DFT results

Formula  Case  Theory  Remark  Intrinsic coercive field from the path's steepest slope (forward) [MV/cm]  Intrinsic coercive field from the path's steepest slope (backward) [MV/cm]
polar orthorhombic Hf0.5Zr0.5O2 with Sn substituting for 6.25% of the cations  (111) film with ε_xx = ε_yy = 0% in the film plane, one Hf15Zr15Sn2O64 SQS supercell, homogeneous reversal, former spacer layers carrying the polarization afterwards and former polar layers acting as spacers  r2SCAN+rVV10  this method missed its lab check; another path to the same state is lower; real films switch at far lower fields  13.0  12.7
wurtzite Al0.67Sc0.33N with C and O substituting for 2.08% and 2.08% of the anions, respectively  zero pressure, single Al32Sc16CN46O SQS realization, uniform (no nucleation or domain walls) switching through the layered hexagonal structure  r2SCAN  the same calculation in r2SCAN+rVV10 missed its lab check; real films switch at far lower fields  13.6  12.1
polar Pca2₁ ZrO2 containing Be on 3.12% of cation sites together with compensating O-site vacancies on 1.56% of O sites  (001) layer under equibiaxial strain of -2%, one Zr31BeO63 special quasi-random cell, domain-wall-free polarization reversal through the tetragonal phase  LDA  the same calculation in r2SCAN+rVV10 missed its lab check; real films switch at far lower fields  11.5  14.1
cation-codoped polar orthorhombic Hf0.5Zr0.5O2 containing Mg (6.25% of cation sites) and Ta (12.5% of cation sites)  fully relaxed at zero stress, one Hf13Zr13Ta4Mg2O64 special quasirandom structure, uniform switching path that exchanges the polar and spacer layers  PBEsol  the same calculation in r2SCAN+rVV10 missed its lab check; another path to the same state is lower; real films switch at far lower fields  11.8  11.1